Computed values

monoclinic SrBe(CO3)2 (space group C2) by r²SCAN => bulk modulus 45 GPa, shear modulus 24 GPa, Young's modulus 62 GPa